GGA-PBEsol gives a Ti2Zr2CN3(11-20) slab in R3m, No. 160 (7.8 Å thick film) a WF of 3.00 eV.
r²SCAN+rVV10 predicts that an In atom occupying a Ge lattice site in GeAs2Te4 in R-3m, No. 166 (substituted fraction x = 1/4) has a substitution energy E_sub of -0.48 eV.
r²SCAN+SOC predicts that the (110) surface of Ti5Rh4Pt in P4/mmm (8.2 Å film) has a WF of 4.32 eV.
rev-vdW-DF2 predicts that the V-Cu-Ga compound V2CuGa in P2_1/m, No. 11 has a DOS near EF (about ±0.4 eV) of 0.701 states/eV per atom.
r²SCAN predicts that TiGeO4 in I4_1/a, No. 88 has a Hill-averaged shear modulus GH of 58.78 GPa, a polycrystalline Young's modulus (Hill) of 161.3 GPa, a c11 of 481.7 GPa, a c12 of 185.0 GPa, a c13 of 124.3 GPa and a c33 of 226.9 GPa.
MS0 predicts that a Na atom occupying a Mo lattice site in β-Mn-type Al2Mo3C (substituted fraction x = 1/12) (remark: doubtful: it includes the strain energy of another functional's geometry) has a substitution energy E_sub of 2.05 eV.
WC+SOC predicts that a Cr atom occupying a Ge lattice site in A15 V3Ge in Pm-3n, No. 223 (doped with 25% chromium) has a DOS near EF (about ±0.4 eV) of 1.101 states/eV per atom.
r²SCAN predicts that the (010) surface plane of SrZrSe3 (strontium zirconium selenide) in Pnma, No. 62 (7.9 Å thick film) has an E_vac − E_CBM of 3.91 eV.